Formula & Symmetry & System & Theory & Remark & Result \\
\hline
Ge (germanium) & Fd$\bar{3}$m, #227 & periodically ordered alloy containing 1 Si_Ge per 16 Ge lattice sites, neutral Ge15Si cell of symmetry R3m, in tension along [111], other stresses relaxed & RPBE & not checked against measurements; earlier instabilities weren't tested & theoretical tensile strength, taken at the first true-stress peak 11.3 GPa; ε$_{eng}$ at peak tensile stress 17.5 %; Δσ$_{ideal}$/σ$_{ideal}$(pure host) 3.7 % \\
SiO$_{2}$ (silicon(IV) oxide) & P4$_{1}$2$_{1}$2, #92 & α-cristobalite structure, in tension along [001], other stresses relaxed & HSE06 on r²SCAN geometries & the same calculation in r2SCAN missed its lab check; in r2SCAN an instability sets in before the peak & ideal tensile strength estimated at the r2SCAN peak strain 63.3 GPa \\
GaAs (gallium monoarsenide) & F$\bar{4}$3m, #216 & periodically ordered alloy containing 1 Sb_As per 8 As lattice sites, neutral Ga8As7Sb cell of symmetry F-43m, in tension along [111], other stresses relaxed & r2SCAN & not checked against measurements; earlier instabilities weren't tested & theoretical tensile strength, taken at the first true-stress peak 12.2 GPa; ε$_{eng}$ at peak tensile stress 15 %; Δσ$_{ideal}$/σ$_{ideal}$(pure host) -6.9 % \\
HfC (hafnium(IV) carbide) & Fm$\bar{3}$m, #225 & in tension along [100], other stresses relaxed & PBEsol & the same calculation in r2SCAN missed its lab check; in r2SCAN an instability sets in before the peak & theoretical tensile strength, taken at the first true-stress peak 36.1 GPa \\
the Σ5 (310)[001] symmetric tilt grain boundary in bcc Mo & - & pulled along its normal at 0 K with the lateral lattice held, 52-site bicrystal 5.2 Å across at its narrowest with boundaries 13 Å apart, 520 eV cutoff & RPBE & not checked against measurements; usually a few % past an instability & peak normal stress σ$_{max}$ in an ab initio tensile test 26.5 GPa \\
BeO (beryllium monoxide) & P6$_{3}$mc, #186 & wurtzite structure, in tension along [10-10], other stresses relaxed & HSE06 on r²SCAN geometries & the same calculation in r2SCAN missed its lab check & ideal tensile strength estimated at the r2SCAN peak strain 39.2 GPa \\
Mo$_{3}$Si (trimolybdenum silicide) & Pm$\bar{3}$n, #223 & Cr3Si-type structure, in tension along [110], other stresses relaxed & r2SCAN & this method missed its lab check; in r2SCAN an instability sets in before the peak & theoretical tensile strength, taken at the first true-stress peak 32.1 GPa; ideal strength to Young's modulus ratio 0.096 \\
W (wolfram) & Im$\bar{3}$m, #229 & periodically ordered alloy containing 1 Mn_W per 16 W lattice sites, neutral W15Mn cell of symmetry Pm-3m, in tension along [100], other stresses relaxed & PBEsol & not checked against measurements; may be of another magnetic state; earlier instabilities weren't tested & theoretical tensile strength, taken at the first true-stress peak 26.7 GPa; ε$_{eng}$ at peak tensile stress 12.5 %; Δσ$_{ideal}$/σ$_{ideal}$(pure host) -10.6 % \\